DFT results

ScIr2Co intermetallic (#12) by BEEF-vdW -> D(E) averaged from about 0.4 eV below to about 0.4 eV above EF 1.223 states/eV per atom, degree of spin polarisation around EF -22.89 %, largest single-site spin moment (m_max) 0.735 μ_B
Ag2CuSbSe4 (#121) by rev-vdW-DF2 -> D(E) averaged from about 0.2 eV below to about 0.2 eV above EF 0.282 states/eV per atom
barium hexafluorotitanate (#166), (11-20) surface plane, thickness t = 14.8 Å by DFT-PBEsol -> ionization potential (IP) 9.10 eV
tetragonal germanium dioxide, selenium replacing germanium, 1/16 substitution by DFT-PBEsol -> ΔE_sub 4.41 eV
spinel GeCu2O4 (#141), zinc replacing copper, 1/8 substitution by BEEF-vdW (remark: not the ground state; doubtful) -> theoretical widest band gap in the vicinity of the Fermi level 0.306 eV
Sc4SbBi3 (#13), (010) surface plane, thickness t = 8.3 Å by hybrid DFT (HSE06) -> D(E) averaged from about 0.2 eV below to about 0.2 eV above EF 0.142 states/eV per atom
Rb2NbCl6 (Fm-3m), Br substituting for Cl, 1 in 24 by r2SCAN+SOC -> D(E) averaged from about 0.4 eV below to about 0.4 eV above EF 0.784 states/eV per atom
cobalt gallium germanide Co2Ga2Ge (#164), thallium replacing gallium, 1/12 substitution by DFT (r2SCAN) -> unit cell dimension a 3.973 Å, lattice parameter c 4.968 Å, average nearest-neighbor distance at the 11-coordinate dopant site 2.782 Å, relative change in volume per atom 2.277 %
iridium tungsten oxide IrW3O8 (#71) by vdW-DF-cx (remark: doubtful: it includes the strain energy of another functional's geometry) -> energy relative to the composition-weighted average of IrO2 and WO2 in their P42/mnm forms 22.10 meV per atom
titanium orthosilicate (#186), neutral titanium-site vacancy, cell size N_atoms = 36 by DFT-PBEsol -> M_tot per cell 3.998 μ_B, largest single-site spin moment (m_max) 0.711 μ_B
lead fluoride PbF3, (001) film, ca. 9 Å thick by HISS -> theoretical min. direct gap 4.612 eV
niobium gallium carbide (#166), cadmium replacing gallium, 1/7 substitution by DFT-PBEsol -> ΔE_sub 0.62 eV